DFT results

MS2 predicts that TaCu2Al (P4/mmm) (on the lattice of TaCo2Al) has a mean Fermi velocity ⟨v_F⟩ of 5.964 10⁵ m/s.

r2SCAN-L gives SrMgIrGa (R3m) (remark: doubtful) a mean Fermi velocity ⟨v_F⟩ of 4.388 10⁵ m/s.

DFT-PBEsol predicts that W2RuNi (Pmm2) has a mean Fermi velocity ⟨v_F⟩ of 3.571 10⁵ m/s, a shear modulus (VRH average) of 113.9 GPa, a VRH Young's modulus of 303.9 GPa, a ν (Hill average) of 0.334, a polycrystalline P-wave velocity of 5.372 km/s and a polycrystalline transverse sound velocity of 2.679 km/s.

DFT-r2SCAN gives tetragonal HfCu2Zn (P4/mmm, No. 123) (on the lattice of HfIr2Zn) (remark: doubtful) a mean Fermi velocity ⟨v_F⟩ of 4.048 10⁵ m/s.

TM gives rhombohedral SrNi2Cd (R-3m, No. 166) (remark: doubtful) a mean Fermi velocity ⟨v_F⟩ of 4.674 10⁵ m/s.

HSE12s gives tetragonal SrCa2Ga (P4/mmm, No. 123) (remark: doubtful) a mean Fermi velocity ⟨v_F⟩ of 4.525 10⁵ m/s.

MS0 gives Zr3Te (Pm-3m) (remark: doubtful) a mean Fermi velocity ⟨v_F⟩ of 3.674 10⁵ m/s.

DFT-PBEsol predicts that MgZr3 (I4/mmm) (-0.75% biaxial strain in the (001) plane) has a mean Fermi velocity ⟨v_F⟩ of 2.762 10⁵ m/s, an energy relative to the unstrained structure of 1.247 meV per atom and a mean in-plane normal stress in the tension-positive convention of -1.183 GPa.

DFT-PBEsol gives NiAs-type titanium monosulfide a mean Fermi velocity ⟨v_F⟩ of 2.758 10⁵ m/s.

DFT-HSE06 predicts that tetragonal PtNiCu2 (P4/mmm, No. 123) (remark: doubtful) has a mean Fermi velocity ⟨v_F⟩ of 5.473 10⁵ m/s.

DFT-r2SCAN gives tetragonal ZrNb2Al (P4/mmm, No. 123) (remark: doubtful) a mean Fermi velocity ⟨v_F⟩ of 3.546 10⁵ m/s.

DFT (LDA) predicts that cubic RhIn2 (Fm-3m, No. 225) has a mean Fermi velocity ⟨v_F⟩ of 8.419 10⁵ m/s.